Calculations on L12 Pt3Ti (Pm-3m, No. 221) (-1% uniaxial strain along [111]) with HSE06 hybrid DFT yield a computed band gap of 0.00 eV.
Calculations on SnHg2GeAs4 (I-42m, No. 121) with HSEsol yield a computed band gap of 0.00 eV.
With PET-MAD-S 1.6 (machine-learned potential), we obtain for AgInI4 (I-4) (at 3 GPa) (remark: without LO-TO splitting) a highest zone-center phonon frequency of 190 cm-1.
With rVV10, we obtain for NO2 (Im-3, No. 204) (at 1 GPa) a lowest optical phonon at the zone centre (negative if imaginary) of 67.86 cm⁻¹.